Simulation summary

shorted FeCAP made of (001)-oriented Pca21 Hf$_{0.5}$Zr$_{0.5}$O$_{2}$ and W(110) electrodes, 8 cation planes thick, ordered alloy, bcc W strained to fit the film, abrupt single-domain model, polarization counted from cubic fluorite, with Ti in place of all the outermost cations at its top interface, polarized away from the top interface, at the interface that the polarization points toward | r2SCAN+rVV10 (remark: not checked against measurements) | areal density of contacts from the film's Hf to the electrode's W 15.1 per nm² | shortest length of contacts from the film's Hf to the electrode's W 2.85 Å | mean length of contacts from the film's Hf to the electrode's W 3.30 Å